DFT results

When substitutional Hf on the Ti site in Pb2ZrTiO6 (PZT 50/50) (space group R3m, #160) is calculated with r2SCAN with HSE06 band edges + a polaron self-interaction correction (remark: spin-orbit coupling matters here, and is left out; less sure for a partly filled d or f shell; may be too deep; the host's gap is unsure), the (+1/0) defect level above the top of the valence band is 0.20 eV and the (+1/0) defect level below the bottom of the conduction band is 3.68 eV. We ran dielectric-dependent range-separated hybrid r2SCAN on Ag on Pt's site in free-standing monolayer 1T-PtS2 (remark: the defect holds the carrier little better than the perfect sheet does; such values missed their lab check) and found that its (−1/−2) defect level above the top of the valence band is 3.19 eV, its (−1/−2) defect level below the bottom of the conduction band is -0.03 eV and its ε(-1/-2) − E_vac is -4.08 eV. When Sn on Cu's site in Cu2O (space group Pn-3m) is calculated with r2SCAN with HSE06 band edges (remark: spin-orbit coupling matters here, and is left out; a charge may not be stable; the carriers probably lie mostly on the host's atoms), the (0/−1) defect level above the top of the valence band is 1.93 eV and the (0/−1) defect level below the bottom of the conduction band is 0.10 eV. When Zn_Sn defect in a free-standing 1T-SnSe2 monolayer is calculated with HSE (remark: a charge is only barely stable; such values missed their lab check), the (0/−2) defect level above the top of the valence band is 1.50 eV, the (0/−2) defect level below the bottom of the conduction band is 0.03 eV and the ε(0/-2) − E_vac is -5.08 eV. When a pair made of a vacancy on the O sublattice and a vacancy on the Sn sublattice in cassiterite (tin dioxide) (in its lowest form at each charge) is calculated with DD-r2SCAN (remark: not checked against measurements), the (−1/−2) defect level above the top of the valence band is 2.63 eV, the ∂(ε(-1/-2) − E_VBM)/∂P is 4 meV/GPa and the ∂(E_CBM − ε(-1/-2))/∂P is 50 meV/GPa. We ran HSE on substitutional C on the O site in tetragonal lead titanate (space group P4mm, #99) (on the 2c site with 2 Ti neighbours at a mean 1.97 Å) (remark: the host's gap is unsure) and found that its (+4/−2) defect level above the top of the valence band is 1.85 eV and its (+4/−2) defect level below the bottom of the conduction band is 1.30 eV. We ran HISS on an interstitial Ir atom in α-alumina (net spin 1 μB at charge 0 and 0 μB at charge -1, in a metastable form at charge 0) (remark: one charge is never the lowest (negative U); this method missed its lab check) and found that its (0/−1) defect level above the top of the valence band is 5.94 eV and its (0/−1) defect level below the bottom of the conduction band is 3.50 eV. We ran r2SCAN+rVV10 on a single Nb-for-Zr substitution in a free-standing monolayer of beta-ZrNCl (remark: a shallow level, mostly set by the cell's size; depends on the cell's size; such values missed their lab check) and found that its (+1/0) defect level above the top of the valence band is 1.82 eV, its (+1/0) defect level below the bottom of the conduction band is 0.37 eV and its ε(+1/0) − E_vac is -5.13 eV. When a native Si interstitial in β-silicon nitride (space group P63/m, #176) (net spin 1 μB at charge -3 and 0 μB at charge -4, in a metastable form at charge -3) is calculated with r²SCAN (remark: an unsure charge correction; this method missed its lab check), the (−3/−4) defect level above the top of the valence band is 4.35 eV and the (−3/−4) defect level below the bottom of the conduction band is 0.64 eV. We ran r2SCAN with HSE06 band edges on an interstitial Mo atom in wurtzite gallium nitride (remark: a lower state may be missing; less sure for a partly filled d or f shell; the host's gap may be too narrow) and found that its (+2/+1) defect level above the top of the valence band is 2.45 eV and its (+2/+1) defect level below the bottom of the conduction band is 0.76 eV. We ran rev-vdW-DF2 on F_Se defect in a free-standing 1T-HfSe2 monolayer (remark: a shallow level, mostly set by the cell's size; depends on the cell's size; such values missed their lab check) and found that its (+1/0) defect level above the top of the valence band is 0.41 eV, its (+1/0) defect level below the bottom of the conduction band is 0.16 eV and its ε(+1/0) − E_vac is -5.29 eV. We ran HSE on Nb on W's site beside N on S's site in free-standing monolayer 2H-WS2 (remark: such values missed their lab check) and found that its (0/−1) defect level above the top of the valence band is 0.96 eV, its (0/−1) defect level below the bottom of the conduction band is 1.40 eV, its ε(0/-1) − E_vac is -5.15 eV, its (−1/−2) defect level above the top of the valence band is 2.11 eV, its (−1/−2) defect level below the bottom of the conduction band is 0.25 eV and its ε(-1/-2) − E_vac is -4.00 eV. We ran HISS on a vacancy of Si next to interstitial H in diamond cubic Si (space group Fd-3m) (net spin 0 μB at charge +1 and 1 μB at charge 0) (remark: this method missed its lab check) and found that its (+1/0) defect level above the top of the valence band is 0.31 eV and its (+1/0) defect level below the bottom of the conduction band is 1.12 eV. We ran DD-RSH-CAM on an interstitial W atom in hexagonal lanthanum oxide (remark: a lower state may be missing; spin-orbit coupling matters here, and is left out; less sure for a partly filled d or f shell; r2SCAN misplaces the host's 4f levels; the host's gap may be too wide; this method missed its lab check) and found that its (+4/+2) defect level above the top of the valence band is 3.76 eV, its (+4/+2) defect level below the bottom of the conduction band is 2.52 eV, its (+2/+1) defect level above the top of the valence band is 4.16 eV, its (+2/+1) defect level below the bottom of the conduction band is 2.12 eV, its (+1/0) defect level above the top of the valence band is 4.91 eV and its (+1/0) defect level below the bottom of the conduction band is 1.37 eV. We ran G₀W₀@r2SCAN + r2SCAN+rVV10 relaxation energies on substitutional Na on the B site in h-boron nitride (space group P63/mmc, #194) (remark: the host's gap may be too narrow; not converged with the cell's size; not checked against measurements) and found that its (−1/−2) defect level above the top of the valence band is 3.95 eV. We ran DD-RSH-CAM on an interstitial Ni atom in monoclinic gallium oxide (remark: a lower state may be missing; less sure for a partly filled d or f shell; the host's gap may be too wide; this method missed its lab check) and found that its (+2/+1) defect level above the top of the valence band is 4.89 eV and its (+2/+1) defect level below the bottom of the conduction band is 0.86 eV. We ran r2SCAN+rVV10 + SOC on interstitial N inside the layer in free-standing monolayer 2H-MoTe2 (remark: such values missed their lab check) and found that its (−1/−2) defect level above the top of the valence band is 1.55 eV, its (−1/−2) defect level below the bottom of the conduction band is -0.51 eV and its ε(-1/-2) − E_vac is -3.40 eV. We ran DD-r2SCAN on a vacancy on the Si sublattice in HfSiO4 (hafnium silicate) (space group I41/amd, #141) (net spin 2 μB at charge -2 and 1 μB at charge -3) (remark: one charge is never the lowest (negative U); the spin is unsure) and found that its (−2/−3) defect level above the top of the valence band is 3.61 eV and its (−2/−3) defect level below the bottom of the conduction band is 4.97 eV. When C on O's site next to Ti on Hf's site in monoclinic HfO2 (space group P21/c) (in its lowest form at each charge) is calculated with HSE (remark: its two charges lie on unlike sites or axes; not checked against measurements), the (+2/−2) defect level above the top of the valence band is 3.20 eV, the ∂(ε(+2/-2) − E_VBM)/∂P is 7 meV/GPa and the ∂(E_CBM − ε(+2/-2))/∂P is -7 meV/GPa. When Ga on P's site in zinc-blende InP (space group F-43m) (net spin 2 μB at charge 0 and 1 μB at charge -1) is calculated with HSE (remark: the spin is unsure), the (0/−1) defect level above the top of the valence band is 0.80 eV and the (0/−1) defect level below the bottom of the conduction band is 0.55 eV. When a pair made of a vacancy on the O sublattice and a vacancy on the Si sublattice in alpha-quartz silica (net spin 1 μB at charge -1 and 0 μB at charge -2) is calculated with HSE (remark: it has rearranged away from the named sites), the (−1/−2) defect level above the top of the valence band is 4.01 eV and the (−1/−2) defect level below the bottom of the conduction band is 3.81 eV. When Au on W's site in free-standing monolayer 2H-WSe2 is calculated with dielectric-dependent range-separated hybrid r2SCAN (remark: such values missed their lab check), the (+1/0) defect level above the top of the valence band is 0.72 eV, the (+1/0) defect level below the bottom of the conduction band is 1.86 eV, the ε(+1/0) − E_vac is -5.05 eV, the (0/−1) defect level above the top of the valence band is 1.62 eV, the (0/−1) defect level below the bottom of the conduction band is 0.95 eV and the ε(0/-1) − E_vac is -4.14 eV. We ran rev-vdW-DF2 on Ni adsorbed on free-standing monolayer 1T-ZrS2 (remark: such values missed their lab check) and found that its (+1/0) defect level above the top of the valence band is 0.10 eV, its (+1/0) defect level below the bottom of the conduction band is 1.03 eV and its ε(+1/0) − E_vac is -6.49 eV. We ran G₀W₀@r2SCAN + r2SCAN relaxation energies on substitutional Ca on the C site in 3C-silicon carbide (space group F-43m, #216) (remark: not converged with the cell's size; not checked against measurements) and found that its (+2/+1) defect level above the top of the valence band is 1.59 eV.